Computed values

NaPSr [F-43m] was studied in PBEsol+D3, where its effective mass of electrons equals 0.21 m_e. AgAlCa2Te4 [I-42m] was studied in MVS (remark: doubtful), where its effective mass of electrons equals 0.28 m_e. PbNb2O6 [C2/m] was studied in r²SCAN, where its effective mass of electrons equals 1.01 m_e. ordered CuAl0.5In0.5W2O8 [C2] was studied in GGA-PBEsol, where its effective mass of electrons equals 1.57 m_e. Within MS0, B3PAsSb [Imm2] is found to have an effective mass of electrons of 0.35 m_e. CaO6SnTi2 [Amm2] was studied in WC (remark: doubtful), where its effective mass of electrons equals 1.10 m_e. KYPo2 [P63/mmc] was studied in GGA-PBEsol, where its effective mass of electrons equals 0.46 m_e. Within r²SCAN, ordered AlP0.25As0.75 [P3m1] is found to have an effective mass of electrons of 0.35 m_e. SnPt2S4Se2 [P3m1] was studied in r2SCAN+rVV10, where its effective mass of electrons equals 0.52 m_e. Within r²SCAN, Au3Br3Cs3KRb2 [Cm] is found to have an effective mass of electrons of 0.43 m_e. ordered Cs0.2Rb0.2Li0.6I [Cm] was studied in GGA-PBEsol, where its effective mass of electrons equals 0.30 m_e. InSe3 [P1] was studied in LDA, where its effective mass of electrons equals 0.24 m_e.